When TiW (Cmmm, orthorhombic) is calculated with revPBE, the wavenumber of the lowest-lying optical phonon at the Brillouin zone centre (negative if imaginary) is 148.9 cm^-1.

We ran PET-OMat-S (machine-learned potential) on cubic tungsten(VI) oxide (+1.6% (110) biaxial strain, out-of-plane dimension fixed) and found that its wavenumber of the lowest-lying optical phonon at the Brillouin zone centre (negative if imaginary) is -268.2 cm^-1.

We ran PET-OMat-S+D3(BJ) (machine-learned potential) on Ba<sub>2</sub>ZrTiO<sub>6</sub> (Fm-3m, cubic) (uniaxially strained by +1.5% along [110]) and found that its wavenumber of the lowest-lying optical phonon at the Brillouin zone centre (negative if imaginary) is 57.73 cm^-1.

When Zn<sub>6</sub>S<sub>2</sub>Se<sub>3</sub>Te (Cm, monoclinic) is calculated with PET-OMat-S (machine-learned potential), the wavenumber of the lowest-lying optical phonon at the Brillouin zone centre (negative if imaginary) is 45.32 cm^-1.

We ran WC on Li<sub>2</sub>La (Fd-3m, cubic) and found that its wavenumber of the lowest-lying optical phonon at the Brillouin zone centre (negative if imaginary) is 63.47 cm^-1.

When Pb<sub>6</sub>S<sub>5</sub>Se (P-3m1, trigonal) is calculated with PET-OMat-S (machine-learned potential), the wavenumber of the lowest-lying optical phonon at the Brillouin zone centre (negative if imaginary) is 24.19 cm^-1.

When CdZnO<sub>2</sub> (P3m1, trigonal) (biaxially strained by +1.5% in the (0001) plane) is calculated with MACE-MPA-0 (machine-learned potential), the wavenumber of the lowest-lying optical phonon at the Brillouin zone centre (negative if imaginary) is 70.88 cm^-1.

When WMoO<sub>6</sub> (P4mm, tetragonal) (biaxially strained by -2.4% in the (001) plane) is calculated with PET-OMat-S (machine-learned potential), the wavenumber of the lowest-lying optical phonon at the Brillouin zone centre (negative if imaginary) is -145.6 cm^-1.

We ran DFT (LDA) on TaTe<sub>2</sub> (tantalum ditelluride) (R-3m, rhombohedral) (uniaxially strained by +1.5% along [11-20]) and found that its wavenumber of the lowest-lying optical phonon at the Brillouin zone centre (negative if imaginary) is 111.7 cm^-1.

We ran DFT-PBEsol on TaNbC2 (Pmm2) and found that its wavenumber of the lowest-lying optical phonon at the Brillouin zone centre (negative if imaginary) is 110.4 cm^-1.

We ran PET-OMAD-S (machine-learned potential) on ZnSiN<sub>2</sub> (zinc silicon nitride) (R3m, rhombohedral) (uniaxially strained by -0.75% along [11-20]) and found that its wavenumber of the lowest-lying optical phonon at the Brillouin zone centre (negative if imaginary) is 156.0 cm^-1.

When SnSi<sub>3</sub> (R3m, rhombohedral) (uniaxially strained by +1.5% along [0001]) is calculated with RPBE, the wavenumber of the lowest-lying optical phonon at the Brillouin zone centre (negative if imaginary) is 87.43 cm^-1.

We ran PBE+D3 on antifluorite lithium telluride (Fm-3m, cubic) and found that its wavenumber of the lowest-lying optical phonon at the Brillouin zone centre (negative if imaginary) is 270.4 cm^-1.

We ran MACE-MPA-0 (machine-learned potential) on Co<sub>2</sub>RuNi (Cmmm, orthorhombic) and found that its wavenumber of the lowest-lying optical phonon at the Brillouin zone centre (negative if imaginary) is 80.02 cm^-1.

We ran DFT-PBEsol on wurtzite beryllium sulfide and found that its wavenumber of the lowest-lying optical phonon at the Brillouin zone centre (negative if imaginary) is 156.8 cm^-1 and its mean electronic dielectric constant ε<sub>∞</sub> is 5.407.

We ran MACE-MPA-0 (machine-learned potential) on LiCrAsI (P3m1) and found that its wavenumber of the lowest-lying optical phonon at the Brillouin zone centre (negative if imaginary) is 60.84 cm^-1.

When Li<sub>8</sub>PbO<sub>6</sub> (octalithium plumbate) (R-3, rhombohedral) is calculated with PET-OMat-S+D3(BJ) (machine-learned potential), the wavenumber of the lowest-lying optical phonon at the Brillouin zone centre (negative if imaginary) is 168.1 cm^-1.

When hexagonal cadmium selenide (biaxially strained by -1.2% in the (0001) plane) is calculated with bond-order (force field), the wavenumber of the lowest-lying optical phonon at the Brillouin zone centre (negative if imaginary) is 55.56 cm^-1.

When wurtzite SiGe is calculated with DFT-PBE, the wavenumber of the lowest-lying optical phonon at the Brillouin zone centre (negative if imaginary) is 70.89 cm^-1.

We ran Stillinger-Weber (force field) on zinc-blende ZnS (F-43m, cubic) (biaxially strained by -0.5% in the (001) plane) and found that its wavenumber of the lowest-lying optical phonon at the Brillouin zone centre (negative if imaginary) is 474.2 cm^-1.

When SiSn (R-3m, rhombohedral) is calculated with DFT-r2SCAN, the wavenumber of the lowest-lying optical phonon at the Brillouin zone centre (negative if imaginary) is 57.00 cm^-1.

We ran PET-MAD-S 1.6 (machine-learned potential) on Ge<sub>4</sub>ScBi<sub>3</sub>Te<sub>10</sub> (Pm, monoclinic) and found that its wavenumber of the lowest-lying optical phonon at the Brillouin zone centre (negative if imaginary) is -90.35 cm^-1.

We ran BLYP+D3(BJ) on Mg2CdZnTe4 (P3m1) and found that its wavenumber of the lowest-lying optical phonon at the Brillouin zone centre (negative if imaginary) is 27.28 cm^-1.

When CdB<sub>4</sub>Si (Pmmm, orthorhombic) is calculated with PET-MAD-S 1.6 (machine-learned potential), the wavenumber of the lowest-lying optical phonon at the Brillouin zone centre (negative if imaginary) is -193.1 cm^-1.